DFT results

Q: What does DD-r2SCANH with spin-orbit coupling give for cadmium thorium bromide (CdThBr6) in P-31c?
A: The smallest vertical gap relative to the band gap E_g, both from DD-r2SCANH is 0.05 eV.

Q: What does DD-r2SCANH with spin-orbit coupling give for thorium zirconium chloride (ThZrCl8) in I-4?
A: The smallest vertical gap relative to the band gap E_g, both from DD-r2SCANH is 0.19 eV.

Task: estimate the DD-r2SCANH with spin-orbit coupling result for Re2Se3S in P-1.
Answer: smallest vertical gap relative to the band gap E_g, both from DD-r2SCANH 0.02 eV

Q: What does DD-r2SCANH give for sodium aluminum sulfide (NaAlS2) in I-42d?
A: The smallest vertical gap relative to the band gap E_g, both from DD-r2SCANH is 0.00 eV.

Task: estimate the DD-r2SCANH with spin-orbit coupling result for cesium silver gallium bromide (Cs2AgGaBr6) in P4/mmm.
Answer: smallest vertical gap relative to the band gap E_g, both from DD-r2SCANH 1.01 eV

Q: What does DD-r2SCANH with spin-orbit coupling give for Na2HgO2 in I4/mmm?
A: The smallest vertical gap relative to the band gap E_g, both from DD-r2SCANH is 0.13 eV.

Task: estimate the DD-r2SCANH with spin-orbit coupling result for corundum-type Mg4Ta2O9 in P-3c1.
Answer: smallest vertical gap relative to the band gap E_g, both from DD-r2SCANH 0.00 eV

Q: What does DD-r2SCANH with spin-orbit coupling give for lithium yttrium silver phosphide (Li7Y3Ag2P6) in P31m?
A: The smallest vertical gap relative to the band gap E_g, both from DD-r2SCANH is 0.92 eV.

Q: What does DD-r2SCANH with spin-orbit coupling give for BaMgBO3F in P-6c2?
A: The smallest vertical gap relative to the band gap E_g, both from DD-r2SCANH is 0.15 eV.

Q: What does DD-r2SCANH with spin-orbit coupling give for rhodium niobium oxide (RhNbO4) in P21?
A: The smallest vertical gap relative to the band gap E_g, both from DD-r2SCANH is 0.19 eV.

Task: estimate the DD-r2SCANH with spin-orbit coupling result for potassium sodium telluride (K2Na4Te3) in I4/mmm.
Answer: smallest vertical gap relative to the band gap E_g, both from DD-r2SCANH 0.00 eV

Task: estimate the DD-r2SCANH with spin-orbit coupling result for KRbSiF6 in P4/nmm.
Answer: smallest vertical gap relative to the band gap E_g, both from DD-r2SCANH 0.00 eV

Q: What does DD-r2SCANH with spin-orbit coupling give for thallium cadmium iodide (Tl4CdI6) in P4/mnc?
A: The smallest vertical gap relative to the band gap E_g, both from DD-r2SCANH is 0.00 eV.

Q: What does DD-r2SCANH with spin-orbit coupling give for Li7N2Br in R-3m?
A: The smallest vertical gap relative to the band gap E_g, both from DD-r2SCANH is 0.06 eV.

Task: estimate the DD-r2SCANH with spin-orbit coupling result for Au4I3Cl in Pmm2.
Answer: smallest vertical gap relative to the band gap E_g, both from DD-r2SCANH 0.56 eV

Q: What does DD-r2SCANH with spin-orbit coupling give for lutetium hafnium tantalum oxide (LuHf2TaO8) in P2?
A: The smallest vertical gap relative to the band gap E_g, both from DD-r2SCANH is 0.00 eV.